Calculated properties

K2Lu2GeSe5 in R3m
functional: r2SCAN+rVV10
density: 5.60 g cm⁻³
energy above the convex hull of competing phases: 33 meV atom⁻¹
cohesive energy: 4.47 eV per atom

Br4 Cl1 Cs1 Eu2 in I4/mcm
functional: r2SCAN+rVV10, under hydrostatic pressure
bulk modulus from hydrostatic compression: 19 GPa

Co1 Cs1 O2 in Pna21
functional: r2SCAN+U
volume per atom: 18.1 Å³ per atom

Rh2 Sc1 Ti1 in I4/mmm
functional: the RPA on formation and cohesion (on PBEsol's orbitals)
E_coh (RPA): 5.58 eV per atom